## ScHf₅ (space group P-62m)
r2SCAN meta-GGA results
Hf–Hf nearest-neighbor distance: 3.12 Å
NN Sc–Hf separation: 3.15 Å

## NaAg₃HfSe₄ (space group P-43m)
r2SCAN+rVV10 results
NN Hf–Se separation: 2.54 Å
NN Ag–Se separation: 2.66 Å
NN Na–Se separation: 2.88 Å

## Pd6Sn2Sb (space group P-62m)
r2SCAN meta-GGA results
average Bader charge of Pd: -0.32 e
average Bader charge of Sn: 0.68 e
average Bader charge of Sb: 0.53 e

## PdF4 (space group P212121)
r2SCAN meta-GGA results
energy separation between the two highest valence bands: 0.00 eV